Formula, Symmetry, Theory, Remark, Volume per atom [Å³ per atom]
tetragonal UFe2Si2, No. 139, PET-OMat-S (machine-learned potential), -, 14.4
tetragonal BaFe2Se4, No. 87, GGA-PBEsol, not the ground state; doubtful, 22.1
monoclinic Mg2HgZnSeS3, No. 8, HSEsol, -, 22.9
LiScZrCoCu2Al3, Pm, HSE06, -, 15.8